Mg2SiSe6S, sheet; GGA-PBE (remark: doubtful); electron affinity: 4.6 eV
BSb, two-dimensional crystal, biaxial strain ε∥ = +3.6%; revPBE; electron affinity: 4.0 eV
PtSe2, two-dimensional crystal; revPBE; electron affinity: 4.4 eV
As2S3, sheet, on the lattice of As2Se3; GGA-PBE; electron affinity: 5.0 eV
GaSe, two-dimensional crystal, biaxial strain ε∥ = +1%; HSE06 hybrid DFT; electron affinity: 3.5 eV
Br2Hg, two-dimensional crystal; GGA-PBE; electron affinity: 4.9 eV
HfSSe, two-dimensional crystal; GGA-PBE; electron affinity: 5.0 eV
MoSe2, sheet, on the lattice of MoS2; GGA-PBE; electron affinity: 3.8 eV
Al5InSe3Te3, two-dimensional crystal, biaxial strain ε∥ = +1%; GGA-PBEsol (remark: doubtful); electron affinity: 3.7 eV
ordered AlSe0.5S0.5, two-dimensional crystal; GGA-PBEsol (remark: doubtful); electron affinity: 3.6 eV
SSe5W3, two-dimensional crystal, biaxial strain ε∥ = +1%; GGA-PBEsol (remark: doubtful); electron affinity: 3.6 eV
HfPt2SSe5, two-dimensional crystal, uniaxial strain εxx = -1%, x ∥ shortest lattice vector; HSE06@PBE (remark: doubtful); electron affinity: 4.6 eV